Simulation summary

transition-state theory on optB88-vdW//r2SCAN+rVV10 predicts that AsH3 adsorbed on dried a-SiO2 substrate with strained Si exposed at the surface and free OH at 1.4 groups/nm² (in-plane cell area 1.45 nm²) (remark: not checked against measurements; one patch of a glass that a learned potential made; the slab has a lower form) has an Arrhenius activation energy of molecular desorption at 250 °C of 0.29 eV, a base-10 logarithm of the rate constant for desorption of the intact molecule in s⁻¹ at 150 °C of 11.7, a base-10 logarithm of the rate constant for desorption of the intact molecule in s⁻¹ at 250 °C of 12.3, a base-10 logarithm of the rate constant for desorption of the intact molecule in s⁻¹ at 350 °C of 12.8 and a base-10 logarithm of the rate constant for desorption of the intact molecule in s⁻¹ at 450 °C of 13.1.